Sc2InY3N6 (P-3m1) / DFT (r2SCAN) (remark: without LO-TO splitting) / top zone-centre optical mode: 611 cm^-1
Ag2HgGeTe4 (I-4), +0.75% biaxial strain in the (001) plane / MACE-MPA-0 (machine-learned potential) (remark: without LO-TO splitting) / top zone-centre optical mode: 172 cm^-1
Al3PNSb (P3m1) / hybrid DFT (HSE06) (remark: without LO-TO splitting) / top zone-centre optical mode: 738 cm^-1
CaIrMnSi2 (I-4m2) / DFT (PBEsol) (remark: without LO-TO splitting) / top zone-centre optical mode: 387 cm^-1
V3Mo5 (P4/mmm), at 4 GPa / DFT (PBEsol) (remark: without LO-TO splitting) / top zone-centre optical mode: 316 cm^-1
Cu3Au-type MnZn3 / DFT (r2SCAN) (remark: not the ground state; without LO-TO splitting) / top zone-centre optical mode: 228 cm^-1
Cs2MgGeCl6 (Fm-3m) / vdW-DF3-opt2 (remark: without LO-TO splitting) / top zone-centre optical mode: 272 cm^-1
TaIrAl (P-62m) / SevenNet-0 (machine-learned potential) (remark: without LO-TO splitting) / top zone-centre optical mode: 292 cm^-1
Hf2AgIn (P4/mmm) / hybrid DFT (HSE06) (remark: without LO-TO splitting) / top zone-centre optical mode: 157 cm^-1
HfMoGe (Pnma), +3% biaxial strain in the (100) plane / SevenNet-l3i5 (machine-learned potential) (remark: without LO-TO splitting) / top zone-centre optical mode: 258 cm^-1
Cd3Mg3S2Se4 (P-3m1) / PET-OMat-S (machine-learned potential) (remark: without LO-TO splitting) / top zone-centre optical mode: 313 cm^-1
TiNi2 (Fd-3m), +0.8% [001] uniaxial strain / DFT (PBEsol) (remark: without LO-TO splitting) / top zone-centre optical mode: 418 cm^-1
InSn3C3N (Pm) / SevenNet-0 (machine-learned potential) (remark: without LO-TO splitting) / top zone-centre optical mode: 677 cm^-1
RuRhAu2 (I-4m2) / DFT (r2SCAN) (remark: without LO-TO splitting) / top zone-centre optical mode: 194 cm^-1
Sn3HfO8 (Immm) / DFT (r2SCAN) (remark: without LO-TO splitting) / top zone-centre optical mode: 780 cm^-1
LiCa2PO (P4/mmm) / PBEsol+D3 (remark: without LO-TO splitting) / top zone-centre optical mode: 536 cm^-1
NbRh2Al3 (P4/mmm) / DFT (r2SCAN) (remark: without LO-TO splitting) / top zone-centre optical mode: 400 cm^-1
Ti4N5 (I4/m) / DFT (r2SCAN) (remark: without LO-TO splitting) / top zone-centre optical mode: 639 cm^-1
Ga3AlAsP3 (Pm) / DFT (PBEsol) (remark: without LO-TO splitting) / top zone-centre optical mode: 432 cm^-1
Ba4PTe2I (I4/mmm) / DFT (PBEsol) (remark: without LO-TO splitting) / top zone-centre optical mode: 224 cm^-1
Ta2WMoAs4 (Amm2) / PET-OMat-S (machine-learned potential) (remark: without LO-TO splitting) / top zone-centre optical mode: 271 cm^-1
LuScO2BrCl (Pmm2) / rVV10 (remark: without LO-TO splitting) / top zone-centre optical mode: 568 cm^-1
Zr6ScGa2O3 (C2/m) / DFT (r2SCAN) (remark: without LO-TO splitting) / top zone-centre optical mode: 462 cm^-1
SbS2 (C2/m) / rVV10 (remark: without LO-TO splitting) / top zone-centre optical mode: 442 cm^-1
Co2NiAl (P4/mmm), under 3 GPa pressure / DFT (r2SCAN) (remark: without LO-TO splitting) / top zone-centre optical mode: 364 cm^-1
InGa2AlAs4 (Amm2), -3% uniaxial strain along [100], other dimensions held / DFT (r2SCAN) (remark: without LO-TO splitting) / top zone-centre optical mode: 367 cm^-1
L12 Ni3Co (Pm-3m) / EAM (force field) (remark: without LO-TO splitting) / top zone-centre optical mode: 319 cm^-1
NbIrSi (F-43m) / DFT (LDA) (remark: without LO-TO splitting) / top zone-centre optical mode: 288 cm^-1
MoIrGe (F-43m) / PET-MAD-S 1.6 (machine-learned potential) (remark: without LO-TO splitting) / top zone-centre optical mode: 225 cm^-1
BeMgSn2P4 (I-42m), cell parameters taken from BeMgSn2As4 / rVV10 (remark: without LO-TO splitting) / top zone-centre optical mode: 409 cm^-1
CoB (Pnma), +3% biaxial strain in the (010) plane, other dimensions held / hybrid DFT (HSE06) (remark: without LO-TO splitting) / top zone-centre optical mode: 713 cm^-1
MgHg2ZnTe4 (P3m1), cell parameters taken from CdHg2ZnTe4 / DFT (r2SCAN) (remark: without LO-TO splitting) / top zone-centre optical mode: 258 cm^-1